pristine Ru(10-10), MoO2Cl2 adsorbed on a full inhibitor layer of aniline (bound by aniline → C6H6N* + ½ H2; 3.3 per nm²), less one molecule per cell,, 0.92 nm² cell
functional: transition-state theory on rev-vdW-DF2//r2SCAN+rVV10
remark: not checked against measurements; its electronic state is in doubt; r2SCAN+rVV10's magnetism here may be an artefact; with estimated vibrations
molecular desorption activation energy from the local Arrhenius slope at 400 °C: 1.98 eV
log10 of the first-order rate constant for molecular desorption in s⁻¹ at 250 °C: -1.8
log10 of the first-order rate constant for molecular desorption in s⁻¹ at 400 °C: 2.5
log10 of the first-order rate constant for molecular desorption in s⁻¹ at 550 °C: 5.2

clean (100)-oriented TiN surface, Mo(CO)6 adsorbed on a full inhibitor layer of trimethoxy(propyl)silane (bound by Si(nPr)(OMe)3 → SiC5H13O2* + CH3O*; 1.7 per nm²), less one molecule per cell,, 1.78 nm² cell, gas at 10 Pa
functional: transition-state theory on r2SCAN+rVV10
remark: not checked against measurements; the adsorbed precursor has a lower state, perhaps behind a barrier; with estimated vibrations
log10(equilibrium coverage) of the molecularly adsorbed species at 250 °C, as a fraction of sites and with reactions neglected: -3.7

amorphous SiO2 with 4.1 OH per nm², reaction O-H* + Y(MeCp)3 → O-Y(MeCp)2* + MeCpH (Y(MeCp)3 = tris(methylcyclopentadienyl)yttrium) at a full inhibitor layer of (dimethylamino)trimethylsilane (bound by SiMe3(NMe2) + H* → SiC3H9* + C2H7N; 2.8 per nm²), less one molecule per cell,, 1.45 nm² cell
functional: HSE06-D3(BJ)//r2SCAN+rVV10
remark: not checked against measurements; one patch of a glass that a learned potential made; the slab has a lower form
ΔETS (vs. separated reactants): 0.05 eV
barrier height measured from the adsorbed state: 1.08 eV
increase in TS energy caused by the inhibitor, relative to the uninhibited surface, each at its best site: 0.91 eV
E(adsorbed products) − E(separated reactants): -0.73 eV
ΔEr for non-interacting reactants going to non-interacting products: -0.66 eV

amorphous HfO2 with 6.7 OH per nm², reaction [C4H9S]* + Hf(NO3)4 → NO3* + [C4H9S]Hf(NO3)3 at a full inhibitor layer of butanethiol (bound by BuSH + OH* → C4H9S* + H2O; 3.3 per nm²), 1.19 nm² cell, gas at 10 Pa
functional: transition-state theory on r2SCAN+rVV10
remark: not checked against measurements; from a constrained structure, not a true saddle; one patch of a glass that a learned potential made; the products lie above the transition state; with estimated vibrations
log10(A / s⁻¹) for the reaction from the adsorbed state at 250 °C: 13.1

pristine Cu(111), reaction [C4H9S]* + Hf(OiPr)4 → OiPr* + [C4H9S]Hf(OiPr)3 (Hf(OiPr)4 = tetraisopropoxohafnium) at a full inhibitor layer of butanethiol (bound by BuSH → C4H9S* + ½ H2; 6.1 per nm²), less one molecule per cell,, 1.48 nm² cell, gas at 10 Pa
functional: transition-state theory on optB88-vdW//r2SCAN+rVV10
remark: not checked against measurements; a higher saddle may lie on the way; a surface atom is drawn up, over an unknown barrier; an inhibitor lifts off the surface, over an unknown barrier; from a constrained structure, not a true saddle; the true top may be higher; with estimated vibrations
log10 of the rate constant from the adsorbed state in s⁻¹ at 250 °C: -11.0

pristine W(110), reaction HfCpCl3 → C5H4Cl3Hf* + H* (by C-H scission; HfCpCl3 = trichloro(cyclopentadienyl)hafnium) at a full inhibitor layer of butanethiol (bound by BuSH → C4H9S* + ½ H2; 6.1 per nm²), 1.48 nm² cell
functional: rev-vdW-DF2//r2SCAN+rVV10
remark: not checked against measurements; from a constrained structure, not a true saddle; the inhibitors move aside, over an unknown barrier
ΔETS (vs. separated reactants): 5.08 eV
barrier height measured from the adsorbed state: 5.37 eV
increase in TS energy caused by the inhibitor, relative to the uninhibited surface, each at its best site: 7.53 eV

amorphous MoO3 with 4.1 OH/nm² (model of the native oxide on Mo), MoO2Cl2 adsorbed on a full inhibitor layer of acetic acid (bound by AcOH + OH* → C2H3O2* + H2O; 4.1 per nm²), 1.46 nm² cell
functional: r2SCAN+rVV10
remark: not checked against measurements; a structure isn't fully relaxed; one patch of a glass that a learned potential made; the reference layer relaxed to a lower form
non-dissociative adsorption energy (negative if bound): -0.77 eV

amorphous Al2O3 with 7.2 OH/nm², reaction MoF6 → MoF5* + F* at a full inhibitor layer of butylphosphonic acid (bound by BuPO3H2 + OH* → PC4H10O3* + H2O; 5.4 per nm²), 1.11 nm² cell
functional: r2SCAN+rVV10
remark: not checked against measurements; from a constrained structure, not a true saddle; one patch of a glass that a learned potential made; the reference layer relaxed to a lower form; the slab has a lower form
increase in TS energy caused by the inhibitor, relative to the uninhibited surface, each at its best site: 6.00 eV

pristine Mo(110), reaction [C5H7O2]* + MoO2Br2 → Br* + [C5H7O2]MoO2Br* at a full inhibitor layer of acetylacetone (enol) (bound by Hacac → C5H7O2* + ½ H2; 3.3 per nm²), 1.54 nm² cell
functional: optB88-vdW//r2SCAN+rVV10
remark: not checked against measurements; from a constrained structure, not a true saddle; the true top may be higher
ΔETS (vs. separated reactants): 0.41 eV